H(ads) on the Si-terminated (101̄2) face of TaSi₂, hydrogen coverage of 1.0 nm⁻², most stable position | rev-vdW-DF2 | smallest of the three hydrogen vibration frequencies in the rigid-lattice approximation: 536 cm^-1 | ν_mid(H) (middle of 3 modes, fixed host): 1003 cm^-1 | ν_max(H) (highest of 3 modes, fixed host): 1368 cm^-1
H(ads) on the Al-terminated (110) face of Al₃Ti, hydrogen coverage of 1.4 nm⁻², most stable position | rev-vdW-DF2 | smallest of the three hydrogen vibration frequencies in the rigid-lattice approximation: 723 cm^-1 | ν_mid(H) (middle of 3 modes, fixed host): 818 cm^-1 | ν_max(H) (highest of 3 modes, fixed host): 1180 cm^-1
transition state for diffusion of H into the Si-terminated tetragonal MoSi2(112) surface, 9.7 hydrogen adatoms per square nanometer (8 per cell), all left on the surface but the most weakly bound, which is between its best surface site and its best buried site no deeper than 2.15 Å | rev-vdW-DF2 | frequency ν of the softer of the two H vibrations perpendicular to the diffusion path, host held fixed: 486 cm^-1 | larger of the two hydrogen normal-mode frequencies transverse to the reaction path with the host immobilized: 1965 cm^-1
saddle-point configuration for an inward H hop at the Rh(100) surface, hydrogen coverage 1.7 nm⁻², connecting the most favorable sites on the surface and at most 2.15 Å beneath it | rev-vdW-DF2 | frequency ν of the softer of the two H vibrations perpendicular to the diffusion path, host held fixed: 1222 cm^-1 | larger of the two hydrogen normal-mode frequencies transverse to the reaction path with the host immobilized: 1631 cm^-1
subsurface interstitial H under the Al/Ni-terminated NiAl(110) surface, the most weakly bound atom of an adsorbed layer of 10.0 H atoms/nm² (7 per cell), with the others left on the surface, most stable site up to 2.15 Å deep | rev-vdW-DF2 | smallest of the three hydrogen vibration frequencies in the rigid-lattice approximation: 650 cm^-1 | ν_mid(H) (middle of 3 modes, fixed host): 667 cm^-1 | ν_max(H) (highest of 3 modes, fixed host): 1632 cm^-1
transition state of hydrogen in-diffusion at the Ni–Si-terminated NiSi(010) surface, axes b < a < c, 1.7 H atoms/nm², between its most stable site on the surface and that up to 2.15 Å deep | rev-vdW-DF2 | frequency ν of the softer of the two H vibrations perpendicular to the diffusion path, host held fixed: 1061 cm^-1 | larger of the two hydrogen normal-mode frequencies transverse to the reaction path with the host immobilized: 1484 cm^-1
H adatom on the mixed Co/Si-terminated CoSi(100) surface, hydrogen coverage of 1.3 nm⁻², most stable position | rev-vdW-DF2 | smallest of the three hydrogen vibration frequencies in the rigid-lattice approximation: 500 cm^-1 | ν_mid(H) (middle of 3 modes, fixed host): 907 cm^-1 | ν_max(H) (highest of 3 modes, fixed host): 1386 cm^-1
TS geometry for migration of atomic hydrogen into the RuAl(100) surface terminated by Al, hydrogen coverage 1.4 nm⁻², connecting the most favorable sites on the surface and at most 2.15 Å beneath it | rev-vdW-DF2 | frequency ν of the softer of the two H vibrations perpendicular to the diffusion path, host held fixed: 883 cm^-1 | larger of the two hydrogen normal-mode frequencies transverse to the reaction path with the host immobilized: 2437 cm^-1